First-principles data

ordered Si₀.₅Ge₀.₅ (space group Cm), biaxially strained by +3.6% in the (001) plane, cell otherwise fixed
functional: SevenNet-0 (machine-learned potential)
ΔE vs. the undeformed cell: 26.21 meV per atom
mean biaxial stress (tension positive): 4.911 GPa

ordered Hf₀.₅Zr₀.₅SiO₄ (space group I4̄m2), uniaxial [100] strain of +2.4%
functional: DFT-PBE
ΔE vs. the undeformed cell: 6.069 meV per atom
uniaxial stress (tension positive): 7.391 GPa

ordered Sn₀.₃₇₅Si₀.₁₂₅Ge₀.₅ (space group R3), (0001)-plane biaxial strain: -1%
functional: GFN1-xTB (tight binding)
ΔE vs. the undeformed cell: 0.746 meV per atom
mean biaxial stress (tension positive): -0.496 GPa

ordered MoS₁.₅Te₀.₅ (space group Imm2), (010)-plane biaxial strain: +1.5%
functional: MACE-MPA-0+D3(BJ) (machine-learned potential)
ΔE vs. the undeformed cell: 7.003 meV per atom
mean biaxial stress (tension positive): 3.662 GPa

cubic ZnS, (001)-plane biaxial strain: -1.2%
functional: DFT (LDA)
ΔE vs. the undeformed cell: 1.758 meV per atom
mean biaxial stress (tension positive): -1.268 GPa

Zn₃In₂S₆ (space group P3m1), (0001)-plane biaxial strain: +1.2%
functional: PBE+D3(BJ)
ΔE vs. the undeformed cell: 2.167 meV per atom
mean biaxial stress (tension positive): 1.325 GPa

ordered Sn₀.₅Ge₀.₅O₂ (space group I4̄m2), uniaxially strained by +2.4% along [001], zero transverse strain
functional: rigid-ion Morse (force field)
ΔE vs. the undeformed cell: 5.061 meV per atom
uniaxial stress (tension positive): 5.620 GPa

ordered Hf₀.₂₅Zr₀.₂₅Ti₀.₅Si (space group Pm), (001)-plane biaxial strain: +1.2%
functional: SevenNet-0 (machine-learned potential)
ΔE vs. the undeformed cell: 3.016 meV per atom
mean biaxial stress (tension positive): 2.447 GPa

ordered LiGa₀.₅Al₀.₅O₂ (space group C2/m), biaxially strained by +3% in the (001) plane, cell otherwise fixed
functional: DFT-PBEsol
ΔE vs. the undeformed cell: 14.17 meV per atom
mean biaxial stress (tension positive): 8.227 GPa

Al₃P₂As (space group P3m1), (101̄0)-plane biaxial strain: +0.75%
functional: DFT-PBEsol
ΔE vs. the undeformed cell: 1.125 meV per atom
mean biaxial stress (tension positive): 1.176 GPa

MoReS₂Te₂ (space group Imm2), biaxially strained by +2% in the (010) plane, cell otherwise fixed
functional: PET-MAD-S 1.6 (machine-learned potential)
ΔE vs. the undeformed cell: 7.684 meV per atom
mean biaxial stress (tension positive): 2.727 GPa

antimonselite (Sb₂Se₃), (100)-plane biaxial strain: -2.25%
functional: rev-vdW-DF2
ΔE vs. the undeformed cell: 6.741 meV per atom
mean biaxial stress (tension positive): -1.736 GPa

ordered Sn₀.₁₂₅Ge₀.₈₇₅ (space group Pmm2), (001)-plane biaxial strain: -0.8%
functional: GFN1-xTB (tight binding)
ΔE vs. the undeformed cell: 1.245 meV per atom
mean biaxial stress (tension positive): -0.991 GPa

MgPbO₂, freestanding sheet, -3% equibiaxial in-plane strain
functional: PET-OMAD-S (machine-learned potential)
ΔE vs. the undeformed cell: 21.36 meV per atom
mean in-plane stress (σxx + σyy)/2 (negative in compression): -3.101 N/m

beta-Si₃N₄, uniaxially strained by +2% along [11̄00], zero transverse strain
functional: PET-OMat-S (machine-learned potential)
ΔE vs. the undeformed cell: 5.112 meV per atom
uniaxial stress (tension positive): 7.748 GPa

ordered NaTa₀.₅Nb₀.₅O₃ (space group R3), +2.25% [11̄00]/[0001] shear strain
functional: DFT-PBEsol
ΔE vs. the undeformed cell: 0.554 meV per atom
shear stress σs: 0.601 GPa

WSSe (space group P3̄m1), (0001)-plane biaxial strain: -1.5%
functional: PET-OMat-S+D3(BJ) (machine-learned potential)
ΔE vs. the undeformed cell: 6.696 meV per atom
mean biaxial stress (tension positive): -3.899 GPa

HfCoNiSi₂ (space group I4̄m2), (110)-plane biaxial strain: +3.6%
functional: PET-OMat-S (machine-learned potential)
ΔE vs. the undeformed cell: 35.05 meV per atom
mean biaxial stress (tension positive): 11.06 GPa

WSiC₂ (space group I4̄2d), (001)-plane biaxial strain: +2%
functional: MACE-MPA-0 (machine-learned potential)
ΔE vs. the undeformed cell: 6.514 meV per atom
mean biaxial stress (tension positive): 4.457 GPa

Cd3Se2Te (space group Cmc21), +1% biaxial strain in the (010) plane
functional: SevenNet-l3i5+D3(BJ) (machine-learned potential)
ΔE vs. the undeformed cell: 1.277 meV per atom
mean biaxial stress (tension positive): 0.667 GPa

AsI₃ (space group R3̄), uniaxial [11̄00] strain of +1%
functional: PET-MAD-S 1.6+D3(BJ) (machine-learned potential)
ΔE vs. the undeformed cell: 0.248 meV per atom
uniaxial stress (tension positive): 0.200 GPa

Pb₂SnSSe₂ (space group Immm), uniaxial [100] strain of +1.5%
functional: DFT-PBEsol
ΔE vs. the undeformed cell: 1.083 meV per atom
uniaxial stress (tension positive): 0.852 GPa

ordered Hf₀.₅Zr₀.₅O₂ (space group Cmmm), biaxially strained by +1.5% in the (001) plane, cell otherwise fixed
functional: SevenNet-l3i5 (machine-learned potential)
ΔE vs. the undeformed cell: 7.434 meV per atom
mean biaxial stress (tension positive): 5.869 GPa

ordered BaZr₀.₅Ti₀.₅O₃ (space group Amm2), +2.25% [010]/[100] shear strain
functional: DFT (LDA)
ΔE vs. the undeformed cell: 2.173 meV per atom
shear stress σs: 2.278 GPa

Au3TaS2Te2 (space group Cmm2), -2.4% biaxial strain in the (010) plane, other dimensions held
functional: MACE-MPA-0 (machine-learned potential)
ΔE vs. the undeformed cell: 5.485 meV per atom
mean biaxial stress (tension positive): -1.427 GPa

Mo6PtAl (space group Pm-3), -0.8% biaxial strain in the (110) plane
functional: EAM (force field)
ΔE vs. the undeformed cell: 2.461 meV per atom
mean biaxial stress (tension positive): -3.047 GPa

rock salt NbC (space group Fm3̄m), biaxially strained by +2.25% in the (001) plane, cell otherwise fixed
functional: MEAM (force field)
ΔE vs. the undeformed cell: 27.09 meV per atom
mean biaxial stress (tension positive): 15.27 GPa

beta-InGaO₃, (001)-plane biaxial strain: -1.6%
functional: PET-OMAD-S (machine-learned potential)
ΔE vs. the undeformed cell: 5.517 meV per atom
mean biaxial stress (tension positive): -4.435 GPa

Si₂GeO₆ (space group C222), (010)-plane biaxial strain: +1%
functional: DFT-PBEsol
ΔE vs. the undeformed cell: 1.525 meV per atom
mean biaxial stress (tension positive): 1.764 GPa

Ba₂HfS₄ (space group I4/mmm), (100)-plane biaxial strain: +1.5%
functional: PET-MAD-S 1.6 (machine-learned potential)
ΔE vs. the undeformed cell: 4.985 meV per atom
mean biaxial stress (tension positive): 1.882 GPa

Na₆Cl₅Br (space group Cmmm), (010)-plane biaxial strain: -1.5%
functional: SevenNet-l3i5 (machine-learned potential)
ΔE vs. the undeformed cell: 1.738 meV per atom
mean biaxial stress (tension positive): -0.813 GPa

ordered Ge₀.₂Si₀.₈ (space group R3m), uniaxial [0001] strain of +3%
functional: Tersoff (force field)
ΔE vs. the undeformed cell: 9.309 meV per atom
uniaxial stress (tension positive): 4.828 GPa